Simulation summary

Crystal & Case & Method & Remark & Result \\
\hline
SiH$_3$N(CH$_3$)$_2$ adsorbate on RhSi(011) in the MnP structure type (axis setting b < a < c), Si-terminated and precovered with 12.6 Si atoms per nm² & supercell area of 1.58 nm² & RPBE//rev-vdW-DF2 & the same calculation in rev-vdW-DF2 missed its lab check on clean surfaces; an adsorbed state may be short-lived; it may split as it lands; the search may have missed a lower arrangement of the layer; it binds differently on the clean surface & change in adsorption energy from the clean surface (positive if weaker) 0.95 eV \\
S at the [1$\bar{1}$00](11$\bar{2}$2) STGB in hcp Ru (tilt axis [1$\bar{1}$00], boundary plane (11$\bar{2}$2)) & 1 solute atom per 0.95 nm² & RPBE & the same calculation in r2SCAN missed its lab check & segregation energy from a substitutional site in bulk Ru (negative if bound) (most stable site) -0.82 eV \\
hydroxylated α-Al$_2$O$_3$(0001) (15.3 bridging OH/nm²) & band of the rock of CH3 bonded to N (mixed with the bend of OH bonded to two Al; the 2nd highest in wavenumber of 3 such; 2 modes per cell) at the reacting site before the step O-H* + O-SiMe2(NMe2)* → (O)2SiMe2* + HNMe2 (earlier: SiMe2(NMe2)2 binds at O-H and loses NMe2 as HNMe2), 1.4 nm² surface cell & rev-vdW-DF2 & such values missed their lab check in r2SCAN+rVV10 & harmonic wavenumber (intensity-weighted mean) 1146 cm-1 \\
bilayer of a-Al$_2$O$_3$ on top of a-SiO$_2$ & interstitial H (charge +1; 0.1 Å into the amorphous Al2O3 from the interface; nearest its centre are H at 0.0 Å, O at 1.0 Å and O at 1.5 Å) in a stack & PBEsol on HSE06 geometries & atoms' shifts narrowly missed their lab check; one small model of the interface; includes a wider rearrangement of the stack & initial-state O 1s binding-energy shift caused by the defect (one atom 3.3 Å from the defect's centre) 0.31 eV; initial-state O 1s binding-energy shift caused by the defect (one atom 3.5 Å from the defect's centre, the lower in value of 2 sorts there) 0.14 eV; initial-state O 1s binding-energy shift caused by the defect (one atom 3.5 Å from the defect's centre, the higher in value of 2 sorts there) 0.47 eV; initial-state Si 2p binding-energy shift caused by the defect (one atom 3.5 Å from the defect's centre) 0.03 eV \\
CdTe & substitutional F on the Te site (F$_{Te}$) & r2SCAN+rVV10 with HSE06 band edges & spin-orbit coupling matters here, and is left out; this method missed its lab check & transition level above valence band (+1/-1) 1.17 eV; transition level below conduction band (+1/-1) 0.40 eV \\
monoclinic HfO$_2$ & complex formed by substitutional Ba on the Hf site and substitutional Nb on the Hf site (Ba$_{Hf}$–Nb$_{Hf}$), charge 0, spin 1/2, about C1 symmetry, nucleus: Hf with 7 O at 2.03 to 2.22 Å, 2.17 Å from the atom with the most spin & DD-PBE0 on HSE06 geometries & this charge is never the stable one & net spin on the atom (in its Voronoi cell) -0.007 electrons \\
H$_2$O$_2$* → 2 OH* on acac-precovered Mo(110) (2.3 acac/nm²) & 1.75 nm² cell, acac: acetylacetonate & rev-vdW-DF2 & this method missed its lab check on clean surfaces' barriers; the layer has a lower arrangement that the search missed; no saddle, as the path falls straight to the products; a reactant or product has no intact minimum & energy of the proposed path's top relative to the gas-phase reactant -1.01 eV \\
rutile (TiO$_2$) & complex formed by substitutional F on the O site and substitutional F on the O site (F$_{O}$–F$_{O}$), charge +1, spin 1/2, about C1 symmetry, nucleus: Ti with 6 O at 1.86 to 2.03 Å, 2.87 Å from the atom with the most spin & hybrid DFT (HSE06) & this charge is never the stable one & net spin on the atom (in its Voronoi cell) 0.072 electrons; net s spin on the atom (in its PAW sphere) 0.001 electrons; net d spin on the atom (in its PAW sphere) 0.072 electrons \\
a-In-Zn-O (cation ratio In:Zn = 1:5) & O atom (bonded to 4 Zn; 2.86 Å from the defect) at an O vacancy holding one H (charge -1; as H on metal; the missing O was bonded to 2 In and 2 Zn; nearest metals Zn at 1.8 Å, In at 2.3 Å, In at 2.4 Å, Zn at 2.7 Å and Zn at 3.6 Å) & LAK on r2SCAN geometries & such values missed their lab check; a learned potential made the glass; it may ionize in a larger cell; metals trap two of the electrons, and in HSE06 such forms are almost never as stable as charge +1 & quadrupole coupling C_Q of ¹⁷O 1.62 MHz \\
the gas-phase protolysis Ga(CH3)3 + CH3CH(CH3)OH → Ga(CH3CH(CH3)O)(CH3)2 + CH4 & - & transition-state theory with Eckart tunneling on r2SCAN-D4//ωB97X-D3(BJ) & the same calculation in ωB97M-V missed its lab check on rates & log10 of the rate constant in cm³ molecule⁻¹ s⁻¹ (100 °C, high-pressure limit) -16.8; log10 of the rate constant in cm³ molecule⁻¹ s⁻¹ (200 °C, high-pressure limit) -16.5; log10 of the rate constant in cm³ molecule⁻¹ s⁻¹ (300 °C, high-pressure limit) -16.2; log10 of the rate constant in cm³ molecule⁻¹ s⁻¹ (400 °C, high-pressure limit) -16.0 \\
a-Ga-Zn-O (cation ratio Ga:Zn = 5:1) & Ga atom (bonded to 5 O; 3.99 Å from the defect) at interstitial H (charge -1; as a hydroxyl; nearest metals Ga at 2.4 Å, Ga at 2.5 Å, Ga at 2.9 Å, Ga at 3.0 Å and Ga at 3.2 Å) & LAK on r2SCAN geometries & such values missed their lab check; a learned potential made the glass; metals trap two of the electrons; includes a lasting rearrangement of the glass & quadrupole coupling C_Q of ⁷¹Ga -16.9 MHz \\
Ge(100)-(2×1), with one OH and one H on each dimer, and every OH on the same side of the row & Zr atom (in Cl3Zr; bonded to 3 Cl, and to 2 O of the surface) of reacted ZrCl4 (split into Cl3HOZr (with OH from the slab, on O) and Cl (on Ge)), coverage 0.78 per nm² & HSE06 ΔSCF on r2SCAN+rVV10 geometries & not checked against measurements; other products may be lower; less sure, as electrons probably drifted into a level that the hole pulls down; less sure for a transition metal in a compound & core-level Zr 3d5/2 binding-energy shift (relative to Zr bonded to 4 Cl in gaseous ZrCl4) -2.46 eV \\
Rh at the Cu/β-Si$_3$N$_4$ coincidence phase boundary, (111) plane of Cu against (0001) plane of β-Si$_3$N$_4$ & lowest-energy site, one solute atom per 0.50 nm², 9:1 surface unit cell match, twist angle 0°, Si$_3$N$_4$ strain -0.3% and -0.3% & DFT (r2SCAN) & an idealized interface, with no sites tried inside the Si3N4 & shortest Rh-N distance from the solute 2.10 Å; shortest Rh-Si distance from the solute 2.35 Å; shortest Rh-Cu distance from the solute 2.49 Å; Bader charge of the Rh solute -0.43 e; Hirshfeld magnetic moment of the Rh solute 0.00 μB; Voronoi volume of the Rh solute 12.6 Å³ \\
GaN & substitutional K on the Ga site (K$_{Ga}$), charge +1, spin 3/2, about Cs symmetry, nucleus: Ga with 4 N at 1.92 to 1.96 Å, 1.96 Å from the atom with the most spin, mean of 2 alike & PBEsol on HSE06 geometries & a state with opposed spins is lower; the ground state is unsure; the isotropic part lacks core polarization & isotropic ⁶⁹Ga hyperfine coupling a -22.6 MHz; axial ⁶⁹Ga hyperfine coupling b (A∥ = a + 2b) 0.93 MHz \\
elementary step Ta(CH$_3$)$_3$Cl$_2$* → Ta(CH$_3$)$_3$Cl* + Cl* on the Cl-precovered (7.9 per nm²) Si-terminated TaSi$_2$(10$\bar{1}$2) surface & supercell area of 1.53 nm² & optB88-vdW//rev-vdW-DF2 & the same calculation in rev-vdW-DF2 missed its lab check on clean surfaces' barriers; the layer has a lower arrangement that the search missed; the surface itself rearranges; counts from the reactant's rearranged layer; the top may be too high, as its layer is in a higher form than the reactant's; may include a further rebuilding of the surface; no saddle was found on the path; it binds differently on the clean surface & energy of the proposed path's top less that on the clean surface, both relative to the gas 1.48 eV \\
SiO$_2$ on strained Si$_{0.75}$Ge$_{0.25}$(001), lattice-matched in-plane to Si & Si dangling bond (backed by two Si and one Ge, a model of the Pb1 centre) with N in place of the Si near the interface, Si$_{0.75}$Ge$_{0.25}$ side of interface 1, d = 1.0 Å & HISS & one site in one model; shallow levels aren't counted & stable charge across the gap of Si0.75Ge0.25 0.00 e \\